* interstitial C at the asymmetric 35.4° grain boundary (1 -4 1)/(-11 -4 5) (Σ27) in fcc Cu, site ranked 22 of 65 from the most stable by a learned potential, 1.23 solute atoms per nm²: LAK + Landauer transport (remark: the same calculation in r2SCAN missed its lab check on pure metals' clean boundaries) segregation-induced change in GB specific resistance 0.121 fΩ m², RA product 0.292 fΩ m², mean probability of electron backscattering at the interface 24.8 %, Landauer conductance per unit cross-sectional area 0.8488 ×10¹⁵ S/m²
* P guest atoms at the symmetric (11-24)[1-100] tilt boundary of hcp Ru, solute in interstitial positions, 3.1 per nm² of boundary area: PBEsol + Landauer transport (remark: the same calculation in r2SCAN missed its lab check on pure metals' clean boundaries; may not be converged) segregation-induced change in GB specific resistance -0.106 fΩ m², RA product 0.636 fΩ m², mean probability of electron backscattering at the interface 52.7 %, Landauer conductance per unit cross-sectional area 0.8283 ×10¹⁵ S/m²
* Co at the Σ11 STGB (boundary plane (113), tilt axis [1-10]) in fcc Ir, replacing Ir, 2.72 solute atoms per nm²: r2SCAN + Landauer transport (remark: this method missed its lab check on pure metals' clean boundaries; the functionals differ widely on the added resistance; what a magnetic solute adds depends strongly on the functional; may not be converged) segregation-induced change in GB specific resistance 0.098 fΩ m², RA product 0.382 fΩ m², mean probability of electron backscattering at the interface 43.8 %, Landauer conductance per unit cross-sectional area 1.145 ×10¹⁵ S/m²
* Ni at the Σ3 (111)[1-10] symmetric tilt grain boundary in bcc Mo, substituting for Mo, 1.45 solute atoms per nm²: r2SCAN + Landauer transport (remark: this method missed its lab check on pure metals' clean boundaries) segregation-induced change in GB specific resistance -0.008 fΩ m², RA product 0.777 fΩ m², mean probability of electron backscattering at the interface 48.5 %, Landauer conductance per unit cross-sectional area 0.6240 ×10¹⁵ S/m²